crystal, space group, system, theory, remark, result
α-V2O5, Pmmn, "Mg substituting for V, 12.5% Mg", r2SCAN+D3(BJ), doubtful: this method may have relaxed the cell to another structure than the given one, total spin magnetic moment of the cell 1 Bohr magnetons; largest single-site spin moment (m_max) 0.451 Bohr magnetons
Rb₂KCoH₆, "Fm3̄m, No. 225", "neutral H vacancy (V(H)), supercell of 40 atoms", PBEsol+SOC, -, total spin magnetic moment of the cell 0.998 Bohr magnetons; largest single-site spin moment (m_max) 0.633 Bohr magnetons; largest magnitude of the atomic orbital moment μL 0.008 Bohr magnetons
Zr₃PbO₈, "I4̄2m, No. 121", "neutral Zr vacancy (V(Zr)) (4-fold site), supercell of 24 atoms", PBEsol+SOC, -, total spin magnetic moment of the cell 3.998 Bohr magnetons; largest single-site spin moment (m_max) 0.618 Bohr magnetons; largest magnitude of the atomic orbital moment μL 0.006 Bohr magnetons
hexagonal ZnSe, -, "Sb incorporated on the Se sublattice (Sb(Se)), substituted fraction x = 1/18", r2SCAN, doubtful, total spin magnetic moment of the cell 1 Bohr magnetons
CaRuO₄, "I4₁, No. 80", "neutral Ca self-interstitial (Caᵢ), supercell of 24 atoms", r2SCAN, -, total spin magnetic moment of the cell 2 Bohr magnetons; largest single-site spin moment (m_max) 0.682 Bohr magnetons
CaZrFe4Si4, P4/mmm, "Al substituting for Si (5-fold site), 1 in 16", HSE06, doubtful, total spin magnetic moment of the cell 19.56 Bohr magnetons
CaSc4NiO8, R3m, "Cl substituting for O (next to 1 Ni and 3 Sc), 1 in 16", r2SCAN, -, total spin magnetic moment of the cell 3 Bohr magnetons; largest single-site spin moment (m_max) 1.665 Bohr magnetons
BiO₂, "P1̄, No. 2", "Ir dopant on a Bi site (6-fold site), 1 out of 12", SCAN, -, total spin magnetic moment of the cell 2 Bohr magnetons; largest single-site spin moment (m_max) 1.069 Bohr magnetons
Na2PbMnCl6, R3, "neutral Cl interstitial, 30-atom cell", MGGAC, -, total spin magnetic moment of the cell 14 Bohr magnetons; largest single-site spin moment (m_max) 4.593 Bohr magnetons
AgF₂H, "R3̄m, No. 166", "neutral F vacancy (V(F)), supercell of 32 atoms", r2SCAN, "doubtful: the moment doesn't fit the electron count, so bands are partly filled on this k-mesh", total spin magnetic moment of the cell 0.774 Bohr magnetons; largest single-site spin moment (m_max) 0.097 Bohr magnetons
In5Ga3Se5S3, P3m1, "neutral Ga vacancy (site 1 of 3), 48-atom cell", rVV10, "doubtful: the moment doesn't fit the electron count, so bands are partly filled on this k-mesh", total spin magnetic moment of the cell 0.625 Bohr magnetons; largest single-site spin moment (m_max) 0.051 Bohr magnetons
Sc2PbZrO6, R3, "Hf substituting for Sc (site 2 of 2), 1 in 8", PBEsol, doubtful, total spin magnetic moment of the cell 0.407 Bohr magnetons; largest single-site spin moment (m_max) 0.017 Bohr magnetons
Hg₂ZnSTe₂, "P3m1, No. 156", "Cu incorporated on the Hg sublattice (Cu(Hg)) (next to 4 Te), substituted fraction x = 1/8", vdW-DF-C09, "doubtful: the moment doesn't fit the electron count, so bands are partly filled on this k-mesh", total spin magnetic moment of the cell 0.627 Bohr magnetons; largest single-site spin moment (m_max) 0.102 Bohr magnetons
CaGa₄O₇, "C2/c, No. 15", "As incorporated on the O sublattice (As(O)) (site 3 of 4), substituted fraction x = 1/14", r2SCAN+D3(BJ), -, total spin magnetic moment of the cell 1 Bohr magnetons; largest single-site spin moment (m_max) 0.395 Bohr magnetons
CaPS₃, "P2₁/c, No. 14", "Sb incorporated on the S sublattice (Sb(S)) (site 2 of 3), substituted fraction x = 1/24", TASK, -, total spin magnetic moment of the cell 1.001 Bohr magnetons
o-LuMnO₃, -, "Pb incorporated on the Mn sublattice (Pb(Mn)), with 12.5% lead", r2SCAN, -, total spin magnetic moment of the cell 27 Bohr magnetons; largest single-site spin moment (m_max) 3.473 Bohr magnetons
Nb₂MoSi₂, "P4/mbm, No. 127", "Cr incorporated on the Mo sublattice (Cr(Mo)), substituted fraction x = 1/6", HSE06, doubtful, total spin magnetic moment of the cell 2.258 Bohr magnetons
BaSrTiS₄, "P2₁/m, No. 11", "Y incorporated on the Sr sublattice (Y(Sr)), substituted fraction x = 1/4", vdW-DF2, -, total spin magnetic moment of the cell 0.979 Bohr magnetons; largest single-site spin moment (m_max) 0.347 Bohr magnetons
MnGa2O4, I-4, "Pb substituting for Ga (site 2 of 2), 1 in 10", PBEsol, -, total spin magnetic moment of the cell 24 Bohr magnetons; largest single-site spin moment (m_max) 4.037 Bohr magnetons
Zn₂PN₃, "Cmc2₁, No. 36", "Ni incorporated on the P sublattice (Ni(P)), with 12.5% nickel", r2SCAN, -, total spin magnetic moment of the cell 1 Bohr magnetons; largest single-site spin moment (m_max) 0.604 Bohr magnetons
La3ScO6, Amm2, "neutral La vacancy (site 2 of 2), 30-atom cell", optB86b-vdW, doubtful, total spin magnetic moment of the cell 2.999 Bohr magnetons
SiWO5, C2/c, "In substituting for Si, 1 in 4", PBEsol, -, total spin magnetic moment of the cell 1 Bohr magnetons; largest single-site spin moment (m_max) 0.102 Bohr magnetons
Ba2YOsO6, Fm-3m, "Hf substituting for Y, 1 in 4", mBEEF, not the ground state, total spin magnetic moment of the cell 11 Bohr magnetons
Li₃LuBr₆, "C2, No. 5", "neutral Br vacancy (V(Br)) (site 2 of 3), supercell of 30 atoms", PBEsol, -, total spin magnetic moment of the cell 1 Bohr magnetons; largest single-site spin moment (m_max) 0.142 Bohr magnetons
ZrMo₂O₈, "C2/c, No. 15", "Ta incorporated on the Zr sublattice (Ta(Zr)), substituted fraction x = 1/4", PBEsol, "doubtful: the moment doesn't fit the electron count, so bands are partly filled on this k-mesh", total spin magnetic moment of the cell 0.554 Bohr magnetons; largest single-site spin moment (m_max) 0.057 Bohr magnetons
YScGe₂O₇, "C2, No. 5", "neutral Ge vacancy (V(Ge)), supercell of 33 atoms", optPBE-vdW, -, total spin magnetic moment of the cell 4 Bohr magnetons; largest single-site spin moment (m_max) 0.785 Bohr magnetons
CuSiO₃, "Pmma, No. 51", "Mg incorporated on the Si sublattice (Mg(Si)), substituted fraction x = 1/8", SCAN+rVV10, not the ground state, total spin magnetic moment of the cell 6 Bohr magnetons; largest single-site spin moment (m_max) 0.703 Bohr magnetons
CsFeGaF₆, "P312, No. 149", "neutral interstitial O (Oᵢ), supercell of 27 atoms", PBEsol, -, total spin magnetic moment of the cell 14 Bohr magnetons; largest single-site spin moment (m_max) 3.788 Bohr magnetons
Bi2Al4O9, Pbam, "As substituting for O (site 3 of 4), 1 in 18", LAK, -, total spin magnetic moment of the cell 1 Bohr magnetons; largest single-site spin moment (m_max) 0.383 Bohr magnetons
Nb₂Tl₅S₄Cl₉, "Immm, No. 71", "Cd incorporated on the Tl sublattice (Cd(Tl)) (6-fold site), substituted fraction x = 1/10", PBEsol, doubtful, total spin magnetic moment of the cell 0.289 Bohr magnetons; largest single-site spin moment (m_max) 0.020 Bohr magnetons
W₄STe₇, "P3m1, No. 156", "As incorporated on the Te sublattice (As(Te)) (site 1 of 7), substituted fraction x = 1/28", vdW-DF2, doubtful, total spin magnetic moment of the cell 0.333 Bohr magnetons; largest single-site spin moment (m_max) 0.051 Bohr magnetons
Hf₃Zr₂SSe₉, "P3m1, No. 156", "Cl incorporated on the Se sublattice (Cl(Se)) (site 1 of 9), substituted fraction x = 1/36", HSE06+D3(BJ), doubtful, total spin magnetic moment of the cell 0.500 Bohr magnetons; largest single-site spin moment (m_max) 0.079 Bohr magnetons